Computed values

AgNiI$_{4}$ (C2)
functional: LDA
largest spin moment on one atom: 1.055 μB